Simulation summary

Q: What does LAK on r²SCAN geometries give for an O atom (bonded to 4 Ga; to 3 Ga without the defect; 2.88 Å from the defect) at an O vacancy (charge +2; the missing O was bonded to 3 Ga; nearest metals Ga at 2.3 Å, Ga at 2.4 Å, Ga at 2.7 Å, Ga at 3.0 Å and Ga at 3.3 Å) in amorphous Ga2O3 (a-Ga2O3) (remark: such values missed their lab check; a learned potential made the glass; the sign means little, as η is near 1)?
A: The quadrupole coupling C_Q of ¹⁷O is 2.16 MHz.

Task: estimate the LAK on r²SCAN geometries result for an O atom (bonded to 1 In, 1 Ga and 1 Zn; 2.68 Å from the defect) at interstitial H (charge -1; as H on metal; nearest metals In at 1.8 Å, In at 2.0 Å, In at 3.0 Å, Ga at 3.0 Å and Zn at 3.2 Å) in amorphous indium gallium zinc oxide with an atomic ratio of In:Ga:Zn = 2:1:2 (remark: such values missed their lab check; a learned potential made the glass; usually not the lowest form at this charge).
Answer: quadrupole coupling C_Q of ¹⁷O -5.25 MHz

Q: What does LAK on r²SCAN geometries give for an O atom (bonded to 2 In, 1 Ga and 1 Zn; 2.77 Å from the defect) at an O vacancy holding one H (charge +1; as H on metal; the missing O was bonded to 2 In and 1 Ga; nearest metals In at 2.0 Å, In at 2.1 Å, Ga at 3.0 Å, In at 3.3 Å and Zn at 3.3 Å) in amorphous indium gallium zinc oxide with an atomic ratio of In:Ga:Zn = 1:2:1 (remark: such values missed their lab check; a learned potential made the glass)?
A: The quadrupole coupling C_Q of ¹⁷O is -2.36 MHz.

Task: estimate the LAK on r²SCAN geometries result for an O atom (bonded to 1 In and 2 Zn; 3.85 Å from the defect) at interstitial H (charge -1; as H on metal; nearest metals Zn at 1.6 Å, Ga at 2.4 Å, Ga at 2.6 Å, Zn at 3.3 Å and Zn at 3.4 Å) in a-InGaZnO4 (cooling rate 270 K/ps) (remark: such values missed their lab check; a learned potential made the glass; usually not the lowest form at this charge; includes a lasting rearrangement of the glass).
Answer: quadrupole coupling C_Q of ¹⁷O 4.24 MHz